r²SCAN predicts that substitutional Cu on the B site in c-BN (in its lowest form at each charge) (remark: not checked against measurements) has an acceptor level (0/-) above E_v of 1.62 eV, a pressure coefficient of the (0/-1) charge transition level with respect to the valence band edge of 4 meV/GPa and a pressure coefficient of the depth of the (0/-1) charge transition level below the conduction band edge of 0 meV/GPa. HSE06 predicts that interstitial Rh in α-Al2O3 (space group R-3c) (net spin 0 μB at charge +3 and 1 μB at charge +2, in a metastable form at charge +2) has a triple donor level (3+/2+) above E_v of 3.68 eV and a triple donor level (3+/2+) below E_c of 4.43 eV. HISS gives an Ag dopant on a Hf site (AgHf) in monoclinic HfO2 (M_tot = 1 μ_B at q = -2, M_tot = 0 μ_B at q = -3) (remark: this method missed its lab check) a triple acceptor level (2-/3-) above E_v of 3.54 eV and a triple acceptor level (2-/3-) below E_c of 3.03 eV. HSE06 gives an adatom of S on free-standing monolayer GeS (puckered) (remark: the defect holds the carrier little better than the perfect sheet does; the same atoms are lower as another defect; such values missed their lab check) a double acceptor level (-/2-) above E_v of 2.63 eV, a double acceptor level (-/2-) below E_c of -0.17 eV and an absolute (-1/-2) transition level (vacuum level = 0) of -2.96 eV. r2SCAN with HSE06 band edges gives an Ag dopant on a Ge site (AgGe) in ordered Ge0.25Si0.75 (space group No. 115) (ordered alloy) (remark: less sure for a partly filled d or f shell; this method missed its lab check) an acceptor level (0/-) above E_v of 0.63 eV and an acceptor level (0/-) below E_c of 0.30 eV. G0W0 from r2SCAN + r2SCAN relaxation energies gives a Sb dopant on a Zn site (SbZn) in zinc blende ZnSe (space group No. 216) (remark: a charge may not be stable; the host's gap may be too narrow; not converged with the cell's size; not checked against measurements) an acceptor level (0/-) above E_v of 2.63 eV. Experimentally, ZnSe (F-43m) has a defect level above the valence band of 0.7 eV (for Sb, acceptor). r²SCAN gives a Ru dopant on a Zr site (RuZr) in baddeleyite (ZrO2) (ground-state configuration in each charge state) (remark: not checked against measurements) a donor level (+/0) above E_v of 1.49 eV, a pressure coefficient of the (+1/0) charge transition level with respect to the valence band edge of 4 meV/GPa and a pressure coefficient of the depth of the (+1/0) charge transition level below the conduction band edge of -3 meV/GPa. G0W0 from r2SCAN + r2SCAN relaxation energies gives Ta in an interstitial position (Ta(i)) in 3C-SiC (remark: a lower state may be missing; spin-orbit coupling matters here, and is left out; less sure for a partly filled d or f shell; an unsure finite-size correction; not converged with the cell's size; not checked against measurements) a triple donor level (3+/2+) above E_v of 1.18 eV. dielectric-dependent range-separated hybrid r2SCAN predicts that the intra-sublayer S divacancy in free-standing 1T-phase monolayer ZrS2 (remark: a shallow level, mostly set by the cell's size; depends on the cell's size; an unsure charge correction; such values missed their lab check) has a double donor level (2+/+) above E_v of 1.86 eV, a double donor level (2+/+) below E_c of 1.00 eV and an absolute (+2/+1) transition level (vacuum level = 0) of -5.65 eV. r2SCAN with HSE06 band edges gives Au on Al's site in InAl7N8 (space group Cm) (an ordered alloy, on the 4b site with 4 N neighbours at a mean 1.90 Å) (remark: spin-orbit coupling matters here, and is left out; less sure for a partly filled d or f shell; a charge may not be stable; a lower state may be missing; the host's gap may be too narrow) a double donor level (2+/+) above E_v of 0.27 eV and a double donor level (2+/+) below E_c of 4.26 eV. r2SCAN+rVV10 + spin-orbit coupling gives In substitutional at the Te site of freestanding single-layer 2H-MoTe2 (remark: such values missed their lab check) a donor level (+/0) above E_v of -0.13 eV, a donor level (+/0) below E_c of 1.17 eV, an absolute (+1/0) transition level (vacuum level = 0) of -5.07 eV, an acceptor level (0/-) above E_v of 0.67 eV, an acceptor level (0/-) below E_c of 0.37 eV and an absolute (0/-1) transition level (vacuum level = 0) of -4.28 eV. r2SCAN+rVV10 + spin-orbit coupling predicts that Zn_Sn in free-standing monolayer SnO (remark: such values missed their lab check) has a double donor level (2+/+) above E_v of -1.13 eV, a double donor level (2+/+) below E_c of 4.53 eV, an absolute (+2/+1) transition level (vacuum level = 0) of -6.99 eV, a donor level (+/0) above E_v of -0.32 eV, a donor level (+/0) below E_c of 3.73 eV and an absolute (+1/0) transition level (vacuum level = 0) of -6.18 eV. r2SCAN with HSE06 band edges predicts that Pt in an interstitial position (Pt(i)) in anatase TiO2 (space group No. 141) (remark: a lower state may be missing; spin-orbit coupling matters here, and is left out; less sure for a partly filled d or f shell; an unsure finite-size correction; the host's gap is unsure) has a transition level (4+/2+) above E_v of 1.81 eV and a transition level (4+/2+) below E_c of 1.82 eV. r²SCAN gives a P dopant on a Si site (PSi) in β-Si3N4 (M_tot = 0 μ_B at q = -1, M_tot = 1 μ_B at q = -2) (remark: it has rearranged away from the named sites; one charge is never the lowest (negative U); this method missed its lab check) a double acceptor level (-/2-) above E_v of 4.53 eV and a double acceptor level (-/2-) below E_c of 0.46 eV. r2SCAN+rVV10 predicts that single Bi vacancy in a freestanding BiOCl monolayer (remark: a carrier spreads over the cell; such values missed their lab check) has a double acceptor level (-/2-) above E_v of 0.88 eV, a double acceptor level (-/2-) below E_c of 2.31 eV and an absolute (-1/-2) transition level (vacuum level = 0) of -6.83 eV. dielectric-dependent range-separated hybrid r2SCAN predicts that P_In in free-standing monolayer InSe (remark: such values missed their lab check) has a double donor level (2+/+) above E_v of 0.77 eV, a double donor level (2+/+) below E_c of 2.41 eV, an absolute (+2/+1) transition level (vacuum level = 0) of -6.18 eV, a donor level (+/0) above E_v of 1.01 eV, a donor level (+/0) below E_c of 2.16 eV and an absolute (+1/0) transition level (vacuum level = 0) of -5.93 eV. HSE06 gives N on O's site in amorphous In-Ga-Zn oxide (In:Ga:Zn = 2:3:1) (at an O site originally bonded to Ga at 1.88 Å, Ga at 2.02 Å, Zn at 2.12 Å, In at 2.22 Å) (remark: a learned potential made the glass; not checked against measurements, and a related check on crystals missed; one site in one model) a transition level (+/-) above E_v of 1.40 eV. HSE06 gives Sb on Hf's site in HfZrO4 (space group Pc) (an ordered alloy, in its lowest form at each charge) (remark: not checked against measurements) a transition level (+/-) above E_v of 3.26 eV, a pressure coefficient of the (+1/-1) charge transition level with respect to the valence band edge of 24 meV/GPa and a pressure coefficient of the depth of the (+1/-1) charge transition level below the conduction band edge of -14 meV/GPa. r2SCAN+rVV10 predicts that substitutional As on the S site in freestanding 1T-HfS2 monolayer (remark: such values missed their lab check) has a double donor level (2+/+) above E_v of 0.18 eV, a double donor level (2+/+) below E_c of 1.45 eV, an absolute (+2/+1) transition level (vacuum level = 0) of -6.53 eV, a donor level (+/0) above E_v of 0.36 eV, a donor level (+/0) below E_c of 1.27 eV and an absolute (+1/0) transition level (vacuum level = 0) of -6.35 eV. HSE06 predicts that Ag on La's site in hexagonal La2O3 (space group P-3m1) (remark: less sure for a partly filled d or f shell; r2SCAN misplaces the host's 4f levels; the host's gap may be too narrow) has a transition level (2+/0) above E_v of 1.30 eV, a transition level (2+/0) below E_c of 3.97 eV, a transition level (0/2-) above E_v of 1.60 eV, a transition level (0/2-) below E_c of 3.67 eV, a transition level (2-/4-) above E_v of 4.96 eV and a transition level (2-/4-) below E_c of 0.32 eV. DD-r2SCAN gives the In–vacancy complex (InSi–VSi) in diamond cubic Si (space group No. 227) (ground-state configuration in each charge state) a donor level (+/0) above E_v of 0.37 eV, a pressure coefficient of the (+1/0) charge transition level with respect to the valence band edge of -3 meV/GPa and a pressure coefficient of the depth of the (+1/0) charge transition level below the conduction band edge of -14 meV/GPa. r²SCAN gives O_i defect in amorphous In-Ga oxide, cation ratio In:Ga = 1:2 (site geometry at q = 0: peroxide, O(1)–Ga 2.00 Å, O(1)–In 2.27 Å, O(2)–Ga 1.91, 2.02 Å) (remark: a learned potential made the glass; not checked against measurements, and a related check on crystals missed; one site in one model) a transition level (0/2-) above E_v of 0.89 eV. r2SCAN+rVV10 with HSE06 band edges gives an Ir dopant on a Mo site (IrMo) in 2H-MoS2 (remark: spin-orbit coupling matters here, and is left out; less sure for a partly filled d or f shell) a donor level (+/0) above E_v of 0.60 eV, a donor level (+/0) below E_c of 0.88 eV, an acceptor level (0/-) above E_v of 0.85 eV and an acceptor level (0/-) below E_c of 0.62 eV. HSE06 gives Ag in an interstitial position (Ag(i)) in alpha-quartz SiO2 (space group No. 154) (M_tot = 0 μ_B at q = +1, M_tot = 1 μ_B at q = 0) (remark: one charge is never the lowest (negative U)) a donor level (+/0) above E_v of 6.18 eV and a donor level (+/0) below E_c of 1.64 eV. HSE06 predicts that the Sc–vacancy complex (ScGa–VGa) in hexagonal GaN (M_tot = 2 μ_B at q = -1, M_tot = 1 μ_B at q = -2) has a double acceptor level (-/2-) above E_v of 1.80 eV and a double acceptor level (-/2-) below E_c of 1.41 eV. r2SCAN with HSE06 band edges gives Ti in an interstitial position (Ti(i)) in rhombohedral LaAlO3 (space group No. 167) (remark: a lower state may be missing; the guest may have taken a host atom's site; less sure for a partly filled d or f shell; r2SCAN misplaces the host's 4f levels; the host's gap may be too narrow) a transition level (4+/2+) above E_v of 3.09 eV and a transition level (4+/2+) below E_c of 2.23 eV. HSE06 gives a F dopant on a Se site (FSe) in alpha-GeSe (remark: this method missed its lab check) a transition level (+/-) above E_v of 0.90 eV and a transition level (+/-) below E_c of 0.46 eV. G0W0 from r2SCAN + r2SCAN relaxation energies predicts that a H dopant on a P site (HP) in cubic BP (remark: not converged with the cell's size; not checked against measurements) has a donor level (+/0) above E_v of 0.69 eV and an acceptor level (0/-) above E_v of 1.78 eV. dielectric-dependent range-separated hybrid r2SCAN gives a single Au atom adsorbed on the Se side of free-standing 2H Janus WSSe monolayer (remark: such values missed their lab check) a donor level (+/0) above E_v of 0.35 eV, a donor level (+/0) below E_c of 2.41 eV, an absolute (+1/0) transition level (vacuum level = 0) of -5.76 eV, an acceptor level (0/-) above E_v of 1.97 eV, an acceptor level (0/-) below E_c of 0.80 eV and an absolute (0/-1) transition level (vacuum level = 0) of -4.15 eV. DD-RSH-CAM gives a F dopant on an O site (FO) in rock salt MgO (remark: the host's gap may be too wide; this method missed its lab check) a transition level (+/-) above E_v of 8.20 eV and a transition level (+/-) below E_c of 0.32 eV. r2SCAN+rVV10 gives a vacancy of As beside a vacancy of As in free-standing monolayer arsenene (buckled honeycomb) (remark: such values missed their lab check) a double acceptor level (-/2-) above E_v of 2.66 eV, a double acceptor level (-/2-) below E_c of -0.74 eV and an absolute (-1/-2) transition level (vacuum level = 0) of -3.01 eV. r²SCAN gives a vacancy of Ge in diamond-cubic Ge (space group Fd-3m) (in its lowest form at each charge) (remark: the spin is unsure) a double acceptor level (-/2-) above E_v of 0.28 eV, a pressure coefficient of the (-1/-2) charge transition level with respect to the valence band edge of -9 meV/GPa and a pressure coefficient of the depth of the (-1/-2) charge transition level below the conduction band edge of 56 meV/GPa.